{"compound": "Al1 B1 Ga2 P4", "space_group": "P3m1", "system": "+3% (10-10) biaxial strain", "method": "DFT-LDA", "theoretical minimum direct energy gap [eV]": 0.471}
{"compound": "Bi1 Cd1 F8 Sb1", "space_group": "Cm", "method": "DFT-LDA", "theoretical minimum direct energy gap [eV]": 4.208}
{"compound": "ordered Sc0.5Ga0.5N", "space_group": "Cm", "method": "HISS", "theoretical minimum direct energy gap [eV]": 3.739}
{"compound": "Bi1 Na2 S4 Sc1", "space_group": "P2/m", "method": "HSE06 hybrid DFT", "theoretical minimum direct energy gap [eV]": 2.861, "GH [GPa]": 31.23, "VRH Young's modulus [GPa]": 77.37, "Poisson's ratio (Hill)": 0.239, "longitudinal sound velocity vl (polycrystalline) [km/s]": 4.755, "transverse acoustic velocity vT in polycrystalline form [km/s]": 2.786}